With DD-r2SCAN, we obtain for aluminum-site phosphorus in wurtzite aluminum nitride (P6₃mc, No. 186) (net spin moment: 1 μB for charge -3, 0 μB for charge -4) (remark: one charge is never the lowest (negative U); an unsure charge correction; such values missed their lab check) an emission width at 0 K (hole capture at charge -4) of 0.54 eV. Calculations on Ge on Si's site next to Zn on Si's site in diamond cubic Si (Fd-3m) (net spin 2 μB at charge 0 and 1 μB at charge -1) with HISS (remark: the spin is unsure; such values missed their lab check) yield an emission width at 0 K (electron capture at charge 0) of 0.15 eV and an emission width at 0 K (hole capture at charge -1) of 0.14 eV. With HISS, we obtain for a complex of a vacant oxygen site and oxygen-site carbon in monoclinic gallium(III) oxide (3-fold Ga-coordinated O site (mean distance 1.91 Å) and 4-fold Ga-coordinated O site (mean distance 2.01 Å), total magnetic moment 0 μB for q = 0 and 1 μB for q = -1) (remark: one charge is never the lowest (negative U); one vibration describes it poorly; the host also self-traps holes; such values missed their lab check) an emission width at 0 K (hole capture at charge -1) of 0.48 eV. With HISS, we obtain for W on Hf's site next to a vacancy of Hf in monoclinic HfO2 (P21/c) (net spin 1 μB at charge -1 and 0 μB at charge -2) (remark: one charge is never the lowest (negative U); such values missed their lab check) an emission width at 0 K (electron capture at charge -1) of 0.60 eV. Calculations on Zn on Ga's site next to a vacancy of N in wurtzite GaN (P63mc) (net spin 0 μB at charge +2 and 1 μB at charge +1) with HSE06 (remark: one charge is never the lowest (negative U); such values missed their lab check) yield an emission width at 0 K (electron capture at charge +2) of 0.41 eV. With DD-r2SCAN, we obtain for a complex of a vacant silicon site and silicon-site titanium in 4H-silicon carbide (P6₃mc, No. 186) (Si_h–Si_k site pair, M(q = -1) = 3 μ_B, M(q = -2) = 2 μ_B) (remark: the same atoms are lower as another defect; the spin is unsure; such values missed their lab check) an emission width at 0 K (electron capture at charge -1) of 0.30 eV and an emission width at 0 K (hole capture at charge -2) of 0.36 eV. With HISS, we obtain for aluminum-site silver in α-aluminum oxide (R3̄c, No. 167) (net spin moment: 2 μB for charge 0, 1 μB for charge -1) (remark: such values missed their lab check) an emission width at 0 K (hole capture at charge -1) of 0.65 eV. With HSE06, we obtain for zirconium-site gold in m-zirconium dioxide (spin magnetic moments of 1 and 0 μB in charge states -2 and -3, respectively, metastable in charge state -3) (remark: the host also self-traps holes; such values missed their lab check) an emission width at 0 K (hole capture at charge -3) of 0.50 eV.